{"formula": "monoclinic Zn₂Ta₂O₇", "sg": "No. 12", "xc": "DD-r2SCANH with spin-orbit coupling", "E_g^dir − E_g (DD-r2SCANH) [eV]": 0.15}
{"formula": "trigonal BaMg₂Sb₂", "sg": "No. 164", "xc": "DD-r2SCANH with spin-orbit coupling", "E_g^dir − E_g (DD-r2SCANH) [eV]": 0.87}
{"formula": "HfO2", "sg": "Pbcn", "xc": "DD-r2SCANH with spin-orbit coupling", "E_g^dir − E_g (DD-r2SCANH) [eV]": 0.04}
{"formula": "In3AlSb4", "sg": "P-43m", "xc": "DD-r2SCANH with spin-orbit coupling", "E_g^dir − E_g (DD-r2SCANH) [eV]": 0.00}
{"formula": "BiOS", "sg": "I4/mmm", "xc": "DD-r2SCANH with spin-orbit coupling", "E_g^dir − E_g (DD-r2SCANH) [eV]": 0.61}
{"formula": "tetragonal Cu₂MgSnTe₄", "sg": "No. 121", "xc": "DD-r2SCANH with spin-orbit coupling", "E_g^dir − E_g (DD-r2SCANH) [eV]": 0.00}
{"formula": "monoclinic YAsP₄", "sg": "No. 11", "xc": "DD-r2SCANH with spin-orbit coupling", "E_g^dir − E_g (DD-r2SCANH) [eV]": 0.51}
{"formula": "monoclinic Ag₂In₂TeS₃", "sg": "No. 5", "xc": "DD-r2SCANH with spin-orbit coupling", "E_g^dir − E_g (DD-r2SCANH) [eV]": 0.00}
{"formula": "cubic CuGa₅S₈", "sg": "No. 216", "xc": "DD-r2SCANH with spin-orbit coupling", "E_g^dir − E_g (DD-r2SCANH) [eV]": 0.18}
{"formula": "cubic Cs₂Ba₂(CO₃)₃", "sg": "No. 199", "xc": "DD-r2SCANH with spin-orbit coupling", "E_g^dir − E_g (DD-r2SCANH) [eV]": 0.03}
{"formula": "orthorhombic thallium pentaphosphide", "sg": "No. 26", "xc": "DD-r2SCANH with spin-orbit coupling", "E_g^dir − E_g (DD-r2SCANH) [eV]": 0.11}
{"formula": "trigonal Cd₃Te₂S", "sg": "No. 156", "xc": "DD-r2SCANH with spin-orbit coupling", "E_g^dir − E_g (DD-r2SCANH) [eV]": 0.00}